rev-vdW-DF2 gives the reaction CH3OH* → CH2OH* + H* on Mo(110) precovered with 7.1 F per nm² (1.12 nm² cell) (remark: this method missed its lab check on clean surfaces' barriers; the layer rearranges into a higher form than its reference, and a lower one may exist; the barrier may be too high, as the path starts above the reactants' lowest state) a reverse activation barrier from the separately adsorbed products of 0.83 eV.